Simulation summary

MnPdNi4 in F-43m (spins up-up-down-down) was studied in BEEF-vdW, where its DOS near E_F (about ±0.4 eV) equals 1.457 states/eV per atom, its largest atomic spin magnetic moment equals 3.924 Bohr magnetons and its energy difference ΔE with respect to the FM-initialised solution equals 73.55 meV per Mn atom. Ti2WCN2 in I4mm (at a pressure of 8 GPa) was studied in GGA-PBEsol, where its DOS near E_F (about ±0.4 eV) equals 0.399 states/eV per atom. CrN in I4/mmm (uniaxial strain ∥ [100]: -3%) was studied in GGA-PBEsol, where its DOS near E_F (about ±0.4 eV) equals 0.730 states/eV per atom, its largest atomic spin magnetic moment equals 2.067 Bohr magnetons, its elastic strain energy equals 7.802 meV per atom and its uniaxial stress (+ tensile, − compressive) equals -9.080 GPa. Experiment gives unstrained CrN (orthorhombic, Pnma) an ordered moment of 2.4 μB (for Cr). Within rMS-RPBEl, LaRh6Ge4 in P-6m2 is found to have a DOS near E_F (about ±0.4 eV) of 0.406 states/eV per atom. Within HSE, Ni2AuCuSn4 in P-3m1 is found to have a DOS near E_F (about ±0.4 eV) of 0.306 states/eV per atom. Within r²SCAN, LuMnRh2 in Pmmm (on the lattice of TiMnRh2) is found to have a DOS near E_F (about ±0.4 eV) of 0.414 states/eV per atom and a largest atomic spin magnetic moment of 3.806 Bohr magnetons. Within r²SCAN, Mn3Pd5 in P4/mmm (NSP calculation) is found to have a DOS near E_F (about ±0.4 eV) of 1.551 states/eV per atom and an E − E_FM (FM-initialized reference) of 2124 meV per Mn atom. V2NiRu7Si6 in Fmm2 (biaxial ε_∥ = -2.25%, (001) plane) was studied in OFR2, where its DOS near E_F (about ±0.4 eV) equals 0.544 states/eV per atom. Co2AgS4 in Fd-3m (at a pressure of 7.5 GPa) was studied in MS1, where its DOS near E_F (about ±0.4 eV) equals 0.387 states/eV per atom. Sc2Ta2BC2 in P1 was studied in GGA-PBEsol, where its DOS near E_F (about ±0.4 eV) equals 0.416 states/eV per atom. Pd2Au8InSn in P-1 (-2.25% biaxial strain in the (001) plane) was studied in r²SCAN, where its DOS near E_F (about ±0.4 eV) equals 0.313 states/eV per atom and its mean in-plane stress σ_∥ (positive = tensile) equals -2.061 GPa. V2PdAuS4 in P-3m1 was studied in GGA-PBEsol, where its DOS near E_F (about ±0.4 eV) equals 0.398 states/eV per atom. Within r²SCAN, U4ReOsAl6 in P-3m1 (uniaxial strain ∥ [0001]: +4.5%) is found to have a DOS near E_F (about ±0.4 eV) of 0.888 states/eV per atom, a spin polarisation near the Fermi level of 59.65 % and a largest atomic spin magnetic moment of 2.382 Bohr magnetons. Within r2SCAN-L, LaSc2O4 in Cmcm is found to have a DOS near E_F (about ±0.4 eV) of 0.278 states/eV per atom. Within r²SCAN, HfCr2N in Cm (remark: doubtful) is found to have a DOS near E_F (about ±0.4 eV) of 0.587 states/eV per atom, a spin polarisation near the Fermi level of 4.57 %, a largest atomic spin magnetic moment of 2.952 Bohr magnetons and an energy difference ΔE with respect to the Cmmm ordered configuration of -68.78 meV per atom. CuGeP2 in Ama2 was studied in GGA-PBEsol, where its DOS near E_F (about ±0.4 eV) equals 0.328 states/eV per atom and its energy difference ΔE with respect to the I-42d ordered configuration equals 1.422 meV per atom.